First-principles data

net reaction Mo(CH2CHCHCH2)3(gas) + 6 N2H4(gas) → Mo(solid) + 12 HCN(gas) + 15 H2(gas) / rev-vdW-DF2 (remark: this method missed its lab check, putting depositions too far uphill) / electronic reaction energy 13.23 eV / reaction free energy with each gas at 1 bar (200 °C) -4.20 eV / reaction free energy with each gas at 1 bar (300 °C) -7.01 eV / reaction free energy with each gas at 1 bar (400 °C) -9.85 eV
InP (F-43m) at a substitutional S doping level of 7.3×10²⁰ cm⁻³ (P-site dopant fraction x = 3.7%), neutral dopant repeated periodically, cell clamped at the dopant-free r2SCAN+rVV10 lattice, SO coupling ignored / LAK on r2SCAN geometries (remark: the same calculation in HSE06 missed its lab check; the Fermi level is uncertain; the sampled k-points may miss some valleys) / Fermi level above the valence band edge 2.431 eV / rise of the absorption edge 0.916 eV
Ni at the [1-10]-tilt Σ11 (113) symmetric grain boundary in fcc Cu, replacing Cu, 4.72 solute atoms per nm² / LAK + Landauer transport (remark: the same calculation in r2SCAN missed its lab check on pure metals' clean boundaries; the solute hardly binds there; the solute's site lies off the boundary plane; may not be converged) / specific resistance added to the clean boundary's 0.069 fΩ m² / specific resistance 0.136 fΩ m² / mean electron reflection probability 13.3 % / Landauer conductance per area 0.9808 ×10¹⁵ S/m²
amorphous Ga-Zn oxide (Ga:Zn = 1:5), Zn atom (neighbours O at 1.89, 1.98, 1.99 and 2.04 Å; nearest metal Zn at 2.90 Å; 3.47 Å from the defect) at interstitial H (charge 0; as H on metal; nearest metals Zn at 1.7 Å, Zn at 1.8 Å, Zn at 3.1 Å, Zn at 3.3 Å and Ga at 3.3 Å) / HSE06 on r2SCAN geometries (remark: a learned potential made the glass; the structure isn't a minimum in HSE06; the isotropic part lacks core polarization; this form is never the stable one in HSE06) / isotropic ⁶⁷Zn hyperfine coupling -10.1 MHz / principal ⁶⁷Zn hyperfine value (smallest in size) -8.1 MHz / principal ⁶⁷Zn hyperfine value (middle in size) -10.7 MHz / principal ⁶⁷Zn hyperfine value (largest in size) -11.5 MHz
Ge diffusion in fcc Au (bulk) / RPBE (remark: the same calculation in r2SCAN missed its lab check) / activation energy including any defect formation 0.58 eV
H2 surface species on ScSi(010) with Sc and Si in the topmost layer (axis lengths c < a < b) / rev-vdW-DF2 / zero-point energy change on adsorption 0.08 eV / net Bader charge on the adsorbate -0.09 e / work function change on adsorption (one adsorbate per 1.16 nm²) -0.05 eV / highest harmonic wavenumber of the adsorbate 3824 cm-1
Si-terminated bare CoSi2(111) surface (outermost trilayer Si-Co-Si), S atom (bonded to 2 Si and Co of the surface) of reacted COS (split into CO (on Co) and S (on Co and Si)), surface concentration Γ = 0.91 nm⁻² / PBEsol ΔSCF on r2SCAN+rVV10 geometries (remark: its lab check passed, but had no case like this; other products may be lower) / core-level S 2p3/2 binding energy (from the Fermi level, calibrated to one measured line) 161.41 eV
P42/nmc-phase ZrO2 whose cation sites are 6.25% Fe and whose O sites are 1.56% vacant, the vacancies compensating the dopant, zero stress, one Zr30Fe2O63 special quasirandom structure (SQS) / r2SCAN+rVV10 / mean Bader charge of Fe 1.85 e / mean Bader charge of Zr 2.69 e / mean Bader charge of O -1.34 e
CHCHCHCHCH(ads) on Ru(0001) / rev-vdW-DF2 (remark: this method missed its lab check) / formation energy (against CH4(g) and H2(g)) 3.45 eV
H + H system (two neutral atoms in free space), lowest state found, referenced to the free atoms / scalar-relativistic MP2 (remark: not checked against measurements) / interaction energy (0.05 Å apart) 237.2 eV / interaction energy (0.07 Å apart) 155.5 eV / interaction energy (0.1 Å apart) 94.97 eV / interaction energy (0.125 Å apart) 67.25 eV / interaction energy (0.15 Å apart) 49.20 eV / interaction energy (0.2 Å apart) 27.60 eV
Au3Hf (No. 59), structure optimized with r2SCAN, axes chosen so that b > c > a / r2SCAN + spin-orbit coupling / ballistic conductance per area (across the (001) plane) 0.341 ×10¹⁵ S/m² / ballistic conductance per area (across the (100) plane) 0.462 ×10¹⁵ S/m² / ballistic conductance per area (across the (010) plane) 0.650 ×10¹⁵ S/m² / ballistic conductance per area (across the (110) plane) 0.526 ×10¹⁵ S/m² / ballistic conductance per area (across the (101) plane) 0.436 ×10¹⁵ S/m² / ballistic conductance per area (across the (011) plane) 0.514 ×10¹⁵ S/m²
beta-Si3N4 (P63/m), K on Si's site / DD-RSH-CAM / transition level above valence band (-1/-2) 2.49 eV / transition level below conduction band (-1/-2) 4.40 eV / transition level above valence band (-2/-3) 3.48 eV / transition level below conduction band (-2/-3) 3.40 eV